crystal; symmetry; case; theory; remark; result; measured
Zn5SeTe4 (0 1 0) surface; Cm; 6.4 Å thick; r2SCAN meta-GGA; -; surface energy σ 0.35 J m⁻²; -
LaAg2Sn2; I4/mmm; neutral Sn vacancy, 25-atom cell; r2SCAN meta-GGA; -; DOS near E_F (about ±0.4 eV) 0.362 states/eV per atom; -
In5AlN5As; P1; neutral O interstitial, periodic cell with 24 atoms; DFT-LDA; -; DOS near E_F (about ±0.4 eV) 0.067 states/eV per atom; -
YbCu2Si2 (ytterbium copper silicide); I4/mmm; (1 0 0) facet, 7.8 Å thick; HSE06 hybrid DFT; -; work function φ 4.16 eV; -
Rb5Cl4I; I4/mmm; -; HSE06 hybrid DFT; -; theoretical band gap E_g 5.09 eV; -
FeB-type zirconium monogermanide (0 0 1) surface; -; 10.7 Å thick; r2SCAN meta-GGA; -; theoretical band gap E_g 0.00 eV; bulk ZrGe (Pnma): band gap 0 eV (metallic, no gap)
bismuth tantalate; P-1; Zr at the Ta position (site 2 of 2), 1 of 4 replaced; DFT (PBEsol); doubtful: the moment doesn't fit the electron count, so bands are partly filled on this k-mesh; "net magnetic moment of the simulation cell (spin only) 0.850 μ_B; largest local magnetic moment (spin contribution) 0.148 μ_B"; -
Ni6GeTe2; I4mm; P at the Te position (8-fold site), 1 of 8 replaced; r2SCAN meta-GGA; -; substitutional energy -1.16 eV; -
Mg4ZnSTe2Se2; P1; -; HSE06 hybrid DFT; -; theoretical band gap E_g 3.09 eV; -
intermetallic Rh4GaAl3; P4/mmm; -; PET-MAD-S 1.6 (machine-learned potential); -; volume 13.3 Å³ per atom; -
intermetallic LiZrRhSn (1 1 0) surface; F-43m; 9.0 Å thick; HISS+SOC; -; theoretical lowest direct bandgap 0.319 eV; -
Ag2ZnBr4 (silver zinc bromide); P-42m; -; HSE06 hybrid DFT; -; electron effective mass 0.31 m₀; -
Sn3Si4C3; Cm; -; r2SCAN meta-GGA; -; "a-axis length 6.327 angstrom; b-axis length 3.653 angstrom; lattice parameter c 15.64 angstrom"; -
intermetallic AuAg2; Fddd; -; r2SCAN meta-GGA; -; "a-axis length 5.896 angstrom; b-axis length 5.899 angstrom; lattice parameter c 23.97 angstrom"; -
SbAs3Se8; Cm; -; r2SCAN+D3(BJ); -; electron effective mass 0.32 m₀; -
Ba2YFe3O8 (barium yttrium iron oxide); P4/mmm; F at the O position (site 3 of 3), dopant: F, 12.5%; r2SCAN meta-GGA; not the ground state; "DOS near E_F (about ±0.4 eV) 0.266 states/eV per atom; spin polarization near the Fermi level -86.09 %; net magnetic moment of the simulation cell (spin only) 13.54 μ_B; largest local magnetic moment (spin contribution) 3.753 μ_B"; -
Y3Ru2Au; P4/mmm; (110) surface, 7.2 Å film; HSE06 hybrid DFT; -; DOS near E_F (about ±0.2 eV) 0.802 states/eV per atom; -
Ga2SeS; -; isolated sheet; HSE06 hybrid DFT; -; ionization potential (IP) 6.51 eV; -
intermetallic PtNiAl2; I-4m2; neutral vacancy on the Ni sublattice, periodic cell with 36 atoms; DFT (PBEsol); -; DOS near E_F (about ±0.4 eV) 0.271 states/eV per atom; -
MoSi7C8; P3m1; B substituting for C (site 2 of 8), 12.5% B; GFN1-xTB (tight binding); -; DOS near E_F (about ±0.4 eV) 0.191 states/eV per atom; -
half-Heusler TiPtGe; -; Lu at the Pt position, 1 of 8 replaced; TM; -; "net magnetic moment of the simulation cell (spin only) 3 μ_B; largest local magnetic moment (spin contribution) 1.080 μ_B"; -
intermetallic LaInAl; P31m; Ge at the In position, 1 of 9 replaced; HISS; -; DOS near E_F (about ±0.4 eV) 0.440 states/eV per atom; -
GdCoC2 (gadolinium cobalt carbide); Cc; -; PBEsol+DMFT; 4f levels left out; theoretical band gap E_g 0.00 eV; -
intermetallic Y2Au2Bi (1 0 1) surface; P4/mbm; 10.3 Å thick; DFT (PBEsol); -; surface energy σ 1.12 J m⁻²; -
BaPb4Se5 (barium lead selenide); Immm; (0 1 0) facet, 9.3 Å thick; HSE06 hybrid DFT; -; "avg. NN distance r_NN 3.035 angstrom; slab thickness d between the centres of the outermost atoms 6.348 angstrom; separation of the closest pair of atoms 2.947 angstrom"; -
AsSeCl; P3m1; -; PET-OMAD-S+D3(BJ) (machine-learned potential); -; bulk modulus 36 GPa; -
KNaPH; P3m1; Ba at the K position, 1 of 18 replaced; r2SCAN meta-GGA; doubtful; "net magnetic moment of the simulation cell (spin only) 0.440 μ_B; largest local magnetic moment (spin contribution) 0.013 μ_B"; -
Ag2CdSnS4; Pm; neutral Ag vacancy (site 1 of 2), 32-atom cell; SCAN; -; theoretical HOMO-LUMO energy gap ΔE_HL 0.000 eV; -
CaRhSb2; R3m; -; PET-OMat-S (machine-learned potential); -; bulk modulus 64 GPa; -
LiBaAlF6 (lithium barium aluminum fluoride); P312; (11-20) facet, 10.3 Å thick; DFT (PBEsol); -; ionization potential (IP) 7.94 eV; -
Mg6SiO8; Fm-3m; neutral vacancy on the Mg sublattice, periodic cell with 60 atoms; r2SCAN+rVV10; -; "net magnetic moment of the simulation cell (spin only) 2 μ_B; largest local magnetic moment (spin contribution) 0.227 μ_B"; -
Hf2Ir; I4/mmm; (001) surface, 5.2 Å film; HSE06 hybrid DFT; -; DOS near E_F (about ±0.2 eV) 0.587 states/eV per atom; -